Computed values

| Compound | Case | Functional | Remark | r(Cl-S) [angstrom] | Bond length between adsorbate Cl and surface Hf [angstrom] | Vertical offset Δz from the highest non-H atom of the pre-adsorption surface [angstrom] |
|---|---|---|---|---|---|---|
| bare ($\bar{1}$11) surface of monoclinic HfO$_{2}$ | Cl atom (in ClOS; bonded to S, and to Hf of the surface) of reacted SOCl2 (split into ClOS (on Hf and O) and Cl (on Hf)), coverage 0.76 per nm² | r²SCAN+rVV10 | other products may be lower | 2.40 | 2.71 | 1.8 |